{"compound": "H interstitial near the amorphous Al2O3/amorphous InGa3Zn2O8 interface", "system": "amorphous Al2O3 layer, 2.4 Å away from interface 2, bonded to 1 oxygen when the charge is +1 and to 2 aluminum when it is -1", "method": "DFT-HSE06", "remark": "one site in one model; a metastable level; this method missed its lab check", "ε(0/-1) − E_VBM, a-InGa3Zn2O8 [eV]": 2.32, "trap depth below the conduction band of amorphous InGa3Zn2O8, 0/-1 transition [eV]": 0.54, "ε(0/-1) − E_VBM, a-Al2O3 [eV]": 1.98, "trap depth below the conduction band of amorphous Al2O3, 0/-1 transition [eV]": 3.45}
{"compound": "V_O–H complex near the a-HfO2/a-InGa3Zn2O8 interface", "system": "at a depth of 0.7 Å in amorphous InGa3Zn2O8 from interface 1", "method": "DFT-r2SCAN", "remark": "one site in one model; one charge is only metastable; the passivant doesn't stay bonded at the defect; its depth differs with its charge; the same calculation in HSE06 missed its lab check", "ε(+3/+1) − E_VBM, a-InGa3Zn2O8 [eV]": 2.18}